DFT results

Calculations on a bilayer of HfSSe (Se-Hf-S from the bottom) on HfSSe (S-Hf-Se from the bottom) sliding from AbC AcB to AbC BaC stacking (stacking order: bottom → top, anions: uppercase) with rev-vdW-DF2 (remark: not checked against measurements; sensitive to the choice of valence shells) yield an interlayer E_bind of 18.66 meV/Å^2, a barrier height along the sliding path of 13.49 meV per unit cell, an areal sliding energy barrier of 1.154 meV/Å^2 and a τ_max for interlayer sliding of 273 MPa.
With DFT-r2SCAN, we obtain for PtAl2 (Fm-3m) (fluorite-type structure, in biaxial tension in (100), equal strains in the plane, free along its normal) (remark: past the first instability in r2SCAN) an elastic strain energy per atom under a biaxial strain of 24% of 842.8 meV atom⁻¹, an elastic strain energy per atom under a biaxial strain of 26% of 951.9 meV atom⁻¹, an elastic strain energy per atom under a biaxial strain of 28% of 1061.5 meV atom⁻¹ and an elastic strain energy per atom under a biaxial strain of 30% of 1170.9 meV atom⁻¹.
With HSE06-D3(BJ)//r2SCAN+rVV10, we obtain for the reaction O-H* + O-SiH3* → (O)2SiH2* + H2 (later ligand exchange; following O-H* + SiH3(NiPr2) → O-SiH3* + HNiPr2; the grafted Si is bonded to one O of the surface) on hydroxylated monoclinic-phase HfO2(001) at 7.6 bridging OH per nm² (computational cell spanning 1.06 nm^2) (remark: not checked against measurements; may be largely strain) a reaction energy to the separated products of 0.03 eV, an energy of reaction to the adsorbed products, without desorption of 0.02 eV and a ΔE for desorption of the volatile product of 0.01 eV.
Calculations on a pair made of a germanium atom occupying a zirconium lattice site and a chlorine atom occupying an oxygen lattice site in m-ZrO2 (lowest-energy configuration for each charge state) with DFT-HSE06 (remark: it may have changed its form; not checked against measurements) yield a strain-induced shift in formation energy under -2% in-plane biaxial strain on (001), q = -1, E_F = E_VBM of 439 meV.
With r2SCAN + Landauer transport, we obtain for Co substituting for Si at the (113) twin boundary in C54 TiSi2 (coverage of 2.79 solute atoms per nm², with c the longest axis and a the shortest) (remark: this method missed its lab check on pure metals' clean boundaries; the solute changed the boundary's structure; may not be converged) an excess specific resistance relative to the clean boundary of -0.010 fΩ m², an area-normalized resistance of 1.66 fΩ m², a mean probability of electron backscattering at the interface of 50.0 % and a Landauer conductance per unit area of 0.3004 ×10¹⁵ S/m².
With r2SCAN+rVV10, we obtain for a gain peak (mostly the antisymmetric deformation of CH3 bonded to Si) in the infrared difference spectrum (after less before, reacting groups only, field normal to the surface, 20 cm-1 line width) of the step O-H* + SiMe3(OMe) → O-SiMe2(OMe)* + CH4 on amorphous SiO2 slab bearing 4.1 OH per square nanometer of surface (slab model with a cell area of 1.5 nm²) (remark: such values missed their lab check in r2SCAN+rVV10; one small patch, and a learned potential made the glass; the product may have lower forms) a harmonic wavenumber of 1445 1/cm.
With r2SCAN on HSE06 geometries, we obtain for Ni on Al's site in alpha-Al2O3 (R-3c) (charge -2, spin 1/2, about C1 symmetry, nucleus: O with 3 Al at 1.77 to 1.87 Å, 2.37 Å from the atom with the most spin) (remark: in a test radical the isotropic part was over 25% off the all-electron value) an a_iso(¹⁷O) of 0.19 MHz and a ¹⁷O anisotropic HFCC A_aniso (A∥ = A_iso + 2A_aniso) of -1.51 MHz.
Calculations on one impact of a neutral 25 eV Ar atom on (100) face of TiN with no adsorbed species (θ_in = 0°, aimed 0.1 Å from the topmost atom, here N, along a line 0.10 Å from N in the top level and 0.10 Å from Ti 2.2 Å below the top level, surface at 0 K) with r2SCAN molecular dynamics (remark: one trajectory, not a mean) yield an Ar projectile depth at deepest penetration (from the topmost host atom, positive downward) of -0.68 Å, a closest approach d_min of the incident particle to any N atom of 1.59 Å, a closest approach d_min of the incident particle to any Ti atom of 2.24 Å, a peak recoil kinetic energy of any single Ti atom in the slab of 6.82 eV and a peak recoil kinetic energy of any single N atom in the slab of 6.03 eV.
With DD-PBE0 on HSE06 geometries, we obtain for Be on Al's site next to Ge on Al's site in wurtzite AlN (P63mc) (charge -1, spin 1/2, about Cs symmetry, nucleus: Ge with 4 N at 1.95 to 2.00 Å, part of the defect and with the most spin) (remark: this charge is never the stable one) an atomic spin population (Voronoi partitioning) of 0.267 electrons.
With HSE06-D3//r2SCAN+rVV10, we obtain for SiHMe3 adsorbed on hydroxylated bixbyite In2O3(111), with 3.4 bridging OH per nm² (intact molecule, surface coverage 0.56 nm^-2) (remark: not checked against measurements; at best metastable, as a reacted form is lower in r2SCAN+rVV10) a binding energy to the surface (negative if bound) of -0.84 eV.
With DFT-r2SCAN, we obtain for an In atom (bonded to 6 O at 2.06 to 2.44 Å) in amorphous In-Ga-Zn-O (In:Ga:Zn = 2:1:2) (undefected host, quenched structure no. 7) (remark: such values missed their lab check, which had only other elements; a learned potential made the glass) a ¹¹⁵In C_Q of 237 MHz and an EFG tensor asymmetry of 0.55.
Calculations on SiI3CH3* → CH3* + SiI3* on the Si-terminated ZrSi2(021) surface (c < a < b) with harmonic transition-state theory on RPBE//rev-vdW-DF2 (remark: the path may rise further; only an estimate, as no saddle converged; further bonds break past the saddle; the reactant is unbound in this method, so this means little) yield a log10 k_fwd (s⁻¹) at 200 °C of 11.5, a log10 k_fwd (s⁻¹) at 300 °C of 11.7 and a log10 k_fwd (s⁻¹) at 400 °C of 11.8.
Calculations on an O atom (bonded to 3 In and 1 Zn; 3.15 Å from the defect) at interstitial H (charge +1; as a hydroxyl; nearest metals Zn at 2.4 Å, In at 2.6 Å, In at 2.8 Å, In at 2.8 Å and In at 3.4 Å) in amorphous In-Zn-O with In:Zn = 2:1 with DFT-r2SCAN (remark: not checked against measurements; a learned potential made the glass; includes a lasting rearrangement of the glass; without the cell's charged background, about 0.2 eV higher per unit of positive charge; with the core hole its sign may differ) yield an initial-state ΔBE(O 1s) vs. the O mean in the defect-free film of -0.24 eV and an initial-state O 1s core-level binding energy shift relative to the same atom in the defect-free structure of 0.08 eV.
With r2SCAN+rVV10, we obtain for a surface Si atom (bonded to 3 N, and to O of the adsorbate; 0.2 Å below the adsorbate-free surface's top heavy atom) beside reacted HCOOH (split into OH (on Si) and CHO (on N and Si)) on bare (0001) face of beta-Si3N4 (coverage = 0.67/nm2) (remark: the surface is metastable, as it has a lower form; other products may be lower) a shortest Si-N bond distance of 1.72 Å, a maximum Si–N bond length of 1.82 Å and a Si–O bond length to the adsorbate of 1.60 Å.
With r2SCAN+rVV10, we obtain for a 4-atom indium nucleus on the clean TiC(100) surface (most stable isomer lying flat on the surface) a minimum In–In distance within the cluster of 3.00 Å, a shortest interatomic distance to C in the surface of 2.34 Å, a net Bader charge of the cluster of 0.65 e, a μ_spin(cluster), Hirshfeld of 0.4 Bohr magnetons and a cluster–substrate binding energy excluding the relaxation of the detached cluster (positive = bound) of 5.60 eV.
Calculations on nitrogen in an interstitial position in 3C-SiC (F-43m) (3C polytype, charge 0, C2v symmetry, local vibrational mode: the 4th highest of 4, in a phonon gap) with DFT-r2SCAN yield a fractional contribution of a nearby silicon atom to the kinetic energy of the mode (greater of 2 such contributions) of 0.06 and a fraction of the mode's kinetic energy on a nearby Si atom (smaller contribution of 2 such atoms) of 0.06.